We ran r2SCAN+rVV10 on layered hexagonal (held flat) AlN with Ca on 16.7% of the cation sites and Hf on 16.7% of the cation sites (clamped to the wurtzite phase's (0001) plane at +1% biaxial strain, one quasi-random Al32Ca8Hf8N48 cell) (remark: not checked against measurements) and found that its cell parameter a is 3.331 angstrom and its unit-cell edge c is 4.589 angstrom. When (001)-oriented polar orthorhombic HfO<sub>2</sub> (space group Pca2_1) between short-circuited (110)-oriented tungsten electrodes (8 cation planes thick, bcc W strained to fit the film, abrupt single-domain model, polarization counted from cubic fluorite, with 1/2 H added for each outermost cation at its top interface, polarized away from the top interface, at the interface that the polarization points away from) is calculated with r2SCAN+rVV10 (remark: not checked against measurements), the areal density of H(film)–W(electrode) contacts is 6.4 per nm², the shortest H(film)–W(electrode) distance is 1.80 angstrom, the average H(film)–W(electrode) contact distance is 1.88 angstrom, the areal density of O(film)–W(electrode) contacts is 17.8 per nm², the shortest O(film)–W(electrode) distance is 2.06 angstrom and the average O(film)–W(electrode) contact distance is 2.18 angstrom. We ran HSE06 on r2SCAN+rVV10 geometries on α-PbO<sub>2</sub>-structured TiO<sub>2</sub> with 1 Mg_Ti and 2 Sb_Ti substitutions in 16 formula units (minimum-energy configuration among those examined, at zero applied stress) (remark: the same calculation in r2SCAN+rVV10 missed its lab check; the rutile cell can't hold a distortion that may lower it; these methods wrongly put other TiO2 phases below rutile; the α-PbO2-type cell's phonons weren't tested) and found that its total-energy difference (this phase minus rutile) is 6.3 meV per formula unit. We ran LAK on r2SCAN geometries on SiGe (F-43m) with 6.25% of the Ge atoms replaced by Zn (1.5×10²¹ cm⁻³) (ordered-alloy model without spin-orbit coupling, periodic arrangement of neutral dopant atoms, undoped bulk r2SCAN cell dimensions) (remark: not checked against measurements) and found that its ratio of free-hole concentration to dopant concentration is 2.